Computed values

Calculations on AlGeSe4 in I-42m, tetragonal with r2SCAN+rVV10 yield a net spin moment of 0.00 Bohr magnetons per atom. Calculations on normal spinel Mg2SnO4 in Fd-3m, cubic (gap: HSE06, wavelength: 589, thickness: 500) with r2SCAN with independent particles and HSE06's gap, where absorption reaches 1 per μm yield an optical absorption edge taken at α = 1 μm⁻¹ of 3.84 eV. With the study of doping limits (r2SCAN, against HSE06's band edges), we obtain for Ag2ZnGeTe4 in I-4, tetragonal an n-type dopability limit below the conduction-band minimum (CBM) of 0.21 eV and an E_F − E_V at the p-type doping limit of -0.13 eV. With HSE06+D3, we obtain for GaPHCl in P-3m1 a net spin moment of 0.00 Bohr magnetons per atom. Calculations on CrSiTeO8 in P21/c with r2SCAN+rVV10 yield a volume of 13.9 Å^3/atom. Calculations on the (102) surface of Pt2PbSb in Pmmn with DFT-PBEsol yield a WF of 4.44 eV. With DFT-r2SCAN, we obtain for Ca2La3Ge3 in P6_3/mcm, hexagonal a mean energy for a set of vacant lattice sites of 1.89 eV. With DFT-r2SCAN, we obtain for Mg6B14O26(SO4) in F23, cubic an E_f of -2.62 eV/atom.